| Crystal | Symmetry | Case | Theory | Remark | Result |
|---|---|---|---|---|---|
| P21/c-phase Hf0.5Zr0.5O2 doped with tungsten (6.25% of cation sites), charge-balanced by cation vacancies (3.12% of cation sites) | - | stress-free, one quasi-random Zr15Hf14W2O64 cell | r2SCAN+rVV10 | not checked against measurements | Hill bulk modulus 168 GPa; Hill shear modulus 91 GPa |
| 4H-SiC | - | iron at the silicon position (FeSi), 4H polytype, charge -2, spin 2, on the hexagonal site of Si, about Cs symmetry, nucleus: C with 3 Si at 1.82 Å and 1 Fe at 2.04 Å, 2.04 Å from the atom with the most spin, mean of 2 alike | r2SCAN on HSE06 geometries | sensitive to the k-mesh | net spin on the atom (in its Voronoi cell) 0.069 electrons |
| Cd + Ir system (two neutral atoms in free space) | - | lowest electronic state found, relative to the separate atoms | scalar-relativistic ωB97M-V | not checked against measurements | interaction energy (0.9 Å apart) 450.3 eV; interaction energy (1 Å apart) 282.0 eV |
| [NbO(C5H7O2)(OH)2(H2O)](aq) | - | distorted octahedral, singlet, ligand bound by 2 carbonyl O; ligand, in any protonation state: acetylacetonate | B3LYP-D4/C-PCM with no outer waters | - | highest harmonic wavenumber 3828 cm-1 |
| amorphous mixed oxide of indium, gallium and zinc in the atomic proportions 10:1:1 | - | O atom (bonded to 4 In at 2.11 to 2.57 Å), defect-free, quenched sample 1 | HSE06 on r2SCAN geometries | such values missed their lab check; a learned potential made the glass | quadrupole coupling C_Q of ¹⁷O 2.08 MHz |
| 8-formula-unit perovskite SrHfO3 cell containing 1 Y in place of Hf and 1 H on interstitial sites | - | lowest arrangement found, stress-free, space group P1, pseudocubic axes a ≤ b ≤ c | PBEsol | not checked against measurements; the cell is polar, so this may be a frozen ferroelectric's response; includes local shifts around the defects | ionic polarization from formal charges 1.9 μC/cm² |
| the gas-phase protolysis Pt(CH2CHCH2)2 + HCl → Pt(CH2CHCH2)Cl + CH3CHCH2 | - | - | ωB97M-V//ωB97X-D3(BJ) | - | Eckart tunneling factor at the highest transition state (100 °C) 1.8; Eckart tunneling factor at the highest transition state (200 °C) 1.4; Eckart tunneling factor at the highest transition state (300 °C) 1.3; Eckart tunneling factor at the highest transition state (400 °C) 1.2 |
| gas-phase addition reaction of WOCl4 with HI giving W(OH)Cl4I | - | - | transition-state theory with Eckart tunneling on PW6B95-D3(BJ)//ωB97X-D3(BJ) | not checked against measurements; may be far slower at low pressure | log10 of the rate constant in cm³ molecule⁻¹ s⁻¹ (100 °C, high-pressure limit) -25.8; log10 of the rate constant in cm³ molecule⁻¹ s⁻¹ (200 °C, high-pressure limit) -23.3; log10 of the rate constant in cm³ molecule⁻¹ s⁻¹ (300 °C, high-pressure limit) -21.5; log10 of the rate constant in cm³ molecule⁻¹ s⁻¹ (400 °C, high-pressure limit) -20.3 |
| the reaction Co(CH2CHCH2)(CO)3(g) + 2 SiH4(g) → CoSi2(s) + 3/2 C2H2(g) + 3 CO(g) + 5 H2(g) | - | - | ωB97M-V with measured sublimation enthalpies and rev-vdW-DF2's formation energy of the solid | this method missed its lab check | reaction enthalpy at 298 K 1.38 eV |
| SiH2CH3* dissociation into CH3* + SiH2* on the silicon-terminated (210) surface of TiSi (b < c < a setting) | - | - | RPBE//rev-vdW-DF2 | not checked against measurements | reaction energy (each species adsorbed separately) 0.86 eV |
| a-TiO2 with an OH site density of 4.1 sites/nm² | - | reaction O-H* + HfCl4 → O-HfCl3* + HCl at a full inhibitor layer of aniline (bound by aniline + OH* → C6H6N* + H2O; 2.7 per nm²), less one molecule per cell,, 1.46 nm² cell | optB88-vdW//r2SCAN+rVV10 | not checked against measurements; one patch of a glass that a learned potential made | transition-state energy (relative to the separated reactants) -1.62 eV; activation barrier (from the adsorbed state) 0.77 eV; shift of the transition-state energy by the inhibitor (inhibited less uninhibited surface, each at its best site) -0.24 eV; reaction energy (from the separated reactants to the adsorbed products) -1.63 eV; reaction energy (from the separated reactants to the separated products) -1.25 eV |
| gaseous Hf(MeCp)2Me(OMe) | - | name: methoxo(methyl)bis(methylcyclopentadienyl)hafnium | ωB97M-V without VV10//ωB97X-D3(BJ) | - | dipole moment 2.08 D |
| quartz (SiO2) | P3221 | Zn_i migration, path: the lowest for long-range travel along one line, charge +2 | HSE06 | not checked against measurements | migration barrier 0.10 eV; migration volume (positive if pressure raises the barrier) -4.1 Å³; slope of the migration barrier with tensile biaxial strain in the (001) plane 5 meV/%; slope of the migration barrier with tensile strain under uniaxial stress along [100] (minimum over orientations) -10 meV/%; slope of the migration barrier with tensile strain under uniaxial stress along [100] (maximum over orientations) 27 meV/% |
| o-HfO2 | Pca21 | pair made of interstitial hydrogen and fluorine at the oxygen position (H_i–F_O), charge 0, at a 3-fold site of O, C1 symmetry, local vibrational mode: the 3rd highest of 3 | r2SCAN | - | isotope shift of the harmonic wavenumber (D in place of the defect's H) -261.9 cm-1; harmonic H/D wavenumber ratio (D in place of the defect's H) 1.318 |
| amorphous mixed oxide of indium, gallium and zinc in the atomic proportions 1:1:2 | - | Zn atom (bonded to 4 O; 3.23 Å from the defect) at an O vacancy holding one H (charge +1; as H on metal; the missing O was bonded to 1 In, 1 Ga and 1 Zn; nearest metals Ga at 1.6 Å, In at 2.1 Å, Zn at 2.4 Å, Zn at 3.2 Å and Zn at 3.3 Å) | HSE06 on r2SCAN geometries | such values missed their lab check; a learned potential made the glass; the sign means little, as η is near 1 | quadrupole coupling C_Q of ⁶⁷Zn 33.6 MHz |
| amorphous mixed oxide of indium, gallium and zinc in the atomic proportions 2:1:2 | - | O atom (bonded to 2 In, 1 Ga and 1 Zn; 3.84 Å from the defect) at interstitial H (charge +1; as a hydroxyl; nearest metals Zn at 2.5 Å, Zn at 2.6 Å, In at 2.8 Å, Zn at 2.9 Å and Zn at 3.0 Å) | LAK on r2SCAN geometries | such values missed their lab check; a learned potential made the glass | quadrupole coupling C_Q of ¹⁷O -1.95 MHz |